First-principles data

SiClF3 adsorbed on (112)-oriented, Si-terminated tetragonal WSi2 after prior adsorption of 9.6 F atoms/nm² (1.24 nm² cell) was studied in rev-vdW-DF2 (remark: the surface itself rearranges; may include a further rebuilding of the surface), where its d_max(F-Si) within the adsorbate equals 1.59 Å and its d_Si–Cl of the adsorbed species equals 2.01 Å.